Simulation summary

With r²SCAN, we obtain for ordered IrGa0.2Al0.8 [P4/mmm] an atomic volume of 13.5 A^3/atom.